r2SCAN ΔSCF on r2SCAN+rVV10 geometries predicts that a W atom (bonded to 6 F, and to N and Ta of the surface) of intact adsorbed WF6 on clean, distorted cubic TaN(100) surface (θ = 0.65 nm⁻²) (remark: not checked against measurements; the thin slab distorts; the surface is metastable, as it has a lower form; a lower magnetic state wasn't used; the slab is probably too thin, so it may be 0.4 eV off; a bond of the surface opens; less sure for a transition metal in a compound) has a XPS chemical shift of W 4f7/2 vs. W bonded to 6 F in WF6(g) (adsorbate-free surface work function added) of -9.09 eV, an initial-state W 4f7/2 binding energy shift (vs. W bound to 6 F in gaseous WF6, work function of the adsorbate-free surface added) of -5.09 eV and a final-state (FS) term of the W 4f7/2 CLS (ref. W bound to 6 F in WF6 gas, adsorbate-free surface WF added) of -4.00 eV.
PBEsol ΔSCF on r2SCAN+rVV10 geometries predicts that a W atom (bonded to 6 F, and to N of the surface) of intact adsorbed WF6 on clean GaN(10-10) slab (θ = 1.01 nm⁻²) (remark: not checked against measurements; partly dissociated, with a bond stretched by over 18%; less sure, as electrons probably drifted into a level that the hole pulls down; less sure for a transition metal in a compound) has a W 4f7/2 core-level shift with respect to W bound to 6 F atoms in gaseous WF6 of -4.29 eV.
r2SCAN ΔSCF on r2SCAN+rVV10 geometries gives a W atom (in F5W; bonded to 5 F, and to As of the surface) of the adsorbed product of the step WF6 → WF5* + F* on clean InAs(110) slab (θ = 0.64 nm⁻²) (remark: not checked against measurements; the product may have lower forms; less sure, as electrons probably drifted into a level that the hole pulls down; less sure for a transition metal in a compound) a W 4f7/2 core-level shift with respect to W bound to 6 F atoms in gaseous WF6 of -5.86 eV and an electronic relaxation part of the tungsten 4f7/2 XPS shift, referenced to W attached to 6 F in WF6 vapour of -4.20 eV.